corundum (aluminium oxide), Ge incorporated on the Al sublattice (Ge_Al), charge 0, spin 1/2, about C3 symmetry, nucleus: Al with 6 O at 1.85 to 1.97 Å, 3.59 Å from the atom with the most spin, mean of 3 alike
functional: DD-PBE0 on HSE06 geometries
remark: this charge is never the stable one; the isotropic part lacks core polarization
isotropic ²⁷Al hyperfine coupling a: 5.06 MHz
axial ²⁷Al hyperfine coupling b (A∥ = a + 2b): 0.56 MHz

aluminum nitride, vacancy–B defect pair (V_Al–B_Al), charge -2, spin 1/2, about C1 symmetry, nucleus: Al with 4 N at 1.87 to 1.95 Å, 1.95 Å from the atom with the most spin
functional: DD-PBE0 on HSE06 geometries
remark: the isotropic part lacks core polarization
isotropic ²⁷Al hyperfine coupling a: -25.6 MHz
axial ²⁷Al hyperfine coupling b (A∥ = a + 2b): 0.91 MHz